Simulation summary

formula & space group & system & functional & remark & result \\
\hline
Al4Ni3Ru2Ti & P4mm & (110) slab, 4.2 Å thick film & HSE06 hybrid DFT & doubtful: it includes the strain energy of another functional's geometry & E_surf 2.11 J m-2 \\
CdCl2-type Br2Cd & R-3m & freestanding sheet, 5L & r2SCAN+D3(BJ) & - & average nearest-neighbour interatomic distance 2.787 Å; thickness between the outermost atoms 28.49 Å; mean layer spacing 6.335 Å \\
CGaMo2 MAX phase & P6_3/mmc & silicon incorporated on the gallium sublattice (Si_{Ga}), 1 of 8 replaced & MACE-MPA-0 (machine-learned potential) & - & substitution energy E_sub 0.02 eV \\
ordered Cd0.8Zn0.2Se & R3m & - & r2SCAN meta-GGA & - & ΔHf -0.76 eV atom⁻¹ \\
B3 ClLi & - & (110) slab, 11.5 Å thick film & HSE06 hybrid DFT & - & average nearest-neighbour interatomic distance 2.317 Å; slab thickness between the outermost nuclei 9.723 Å; shortest interatomic distance 2.261 Å \\
Br6CoMg2 & P-31m & freestanding sheet, 1-layer slab & vdW-DF2 & - & maximum local spin moment 2.467 μ_B \\
BiC2GaSc4 & P-6m2 & (11-20) slab, 5.0 Å thick film & DFT (PBEsol) & - & calculated electronic band gap 0.00 eV \\
F6RbRu & R-3m & (11-20) slab, 7.8 Å thick film & SevenNet-0 (machine-learned potential) & - & E_surf 0.09 J m-2 \\
Cd4HgS6Zn & P3m1 & neutral sulfur vacancy (V_{S}) (site 1 of 6), supercell size: 36 atoms & r2SCAN meta-GGA & - & mean outward relaxation of the nearest neighbours around the defect -0.348 Å; max. displacement of host atoms 0.502 Å \\
TaPt2 & I4/mmm & (001) surface, 12.6 Å film & DFT-LDA & - & DOS near EF (about ±0.2 eV) 0.560 states/eV per atom \\
vacancy-ordered double perovskite Rb2HfCl6 & Fm-3m & neutral H interstitial, 36-atom cell, from the pure elements & WC & doubtful: it includes the strain energy of another functional's geometry & defect formation energy 2.52 eV \\
Lu6PS4 & Cmcm & - & HSE06 hybrid DFT & - & ΔHf -1.74 eV atom⁻¹ \\